DFT results

## Al₃Ti₂W (Amm2, orthorhombic)
DFT-r2SCAN results
lattice parameter a: 4.017 Å
unit cell dimension b: 3.767 Å
lattice constant c: 12.40 Å
ρ: 6.381 g cm⁻³
nearest-neighbor distance averaged over all atoms: 2.752 Å
mean separation ⟨d⟩ between tungsten and its 12 closest neighbors: 2.797 Å

## Si3CSn2 (Cm)
DFT-r2SCAN results
lattice parameter a: 12.66 Å
unit cell dimension b: 3.868 Å
lattice constant c: 5.510 Å
ρ: 4.539 g cm⁻³
nearest-neighbor distance averaged over all atoms: 2.147 Å
angle β between the conventional lattice vectors a and c: 115.2 degrees

## L10 PtCo, substitutional In on the Pt site (In(Pt)), 25% In substitution
DFT-r2SCAN results
lattice parameter a: 2.702 Å
lattice constant c: 3.843 Å
average bond length at the dopant site (12 nearest neighbors): 2.707 Å
relative variation of the volume per atom: 5.033 %

## Hg₄MgTe₅ (Cm, monoclinic), substitutional Br on the Te site (Br(Te)) (site 5 of 5), site fraction 1/15
DFT-r2SCAN results
lattice parameter a: 15.39 Å
unit cell dimension b: 4.686 Å
lattice constant c: 11.36 Å
average bond length at the dopant site (4 nearest neighbors): 3.140 Å
relative variation of the volume per atom: 1.376 %

## Cu₂AgCo₃ (P3m1, trigonal)
DFT-r2SCAN results
lattice parameter a: 2.575 Å
lattice constant c: 12.80 Å
ρ: 9.303 g cm⁻³
nearest-neighbor distance averaged over all atoms: 2.498 Å
minimum nearest-neighbour distance: 2.408 Å

## GaV₂C (P6₃/mmc, hexagonal), substitutional Cu on the Ga site (Cu(Ga)), site fraction 1/8
DFT-r2SCAN results
lattice parameter a: 2.910 Å
lattice constant c: 12.81 Å
average bond length at the dopant site (12 nearest neighbors): 2.802 Å
relative variation of the volume per atom: -0.298 %

## W₃TaSe₈ (P-6m2, hexagonal), substitutional Fe on the W site (Fe(W)) (site 2 of 2), site fraction 1/9
rev-vdW-DF2 results
lattice parameter a: 3.341 Å
lattice constant c: 25.88 Å
average bond length at the dopant site (6 nearest neighbors): 2.459 Å
relative variation of the volume per atom: -0.515 %

## Ni₂RhIr (I-4m2, tetragonal)
DFT-r2SCAN results
lattice parameter a: 3.622 Å
lattice constant c: 7.468 Å
ρ: 13.99 g cm⁻³
nearest-neighbor distance averaged over all atoms: 2.561 Å
minimum nearest-neighbour distance: 2.561 Å

## GeSiC (I-4m2, tetragonal)
DFT-r2SCAN results
lattice parameter a: 3.383 Å
lattice constant c: 14.65 Å

## Ga₄PdPt₃Ba₂ (C222, orthorhombic), substitutional Sn on the Ga site (Sn(Ga)) (site 3 of 3), site fraction 1/12
DFT-PBEsol results
lattice parameter a: 6.261 Å
unit cell dimension b: 6.497 Å
lattice constant c: 10.21 Å
average bond length at the dopant site (5 nearest neighbors): 2.711 Å
relative variation of the volume per atom: 1.519 %

## Mg₆GeO₈ (Fm-3m, cubic)
DFT-PBEsol results
lattice parameter a: 8.400 Å
ρ: 3.882 g cm⁻³
nearest-neighbor distance averaged over all atoms: 2.015 Å
mean separation ⟨d⟩ between magnesium and its 6 closest neighbors: 2.105 Å

## AlHf₄Ge₇ (C2, monoclinic), substitutional Zn on the Al site (Zn(Al)), site fraction 1/4
DFT-r2SCAN results
lattice parameter a: 5.334 Å
unit cell dimension b: 5.335 Å
lattice constant c: 15.12 Å
average bond length at the dopant site (12 nearest neighbors): 2.951 Å
relative variation of the volume per atom: -0.087 %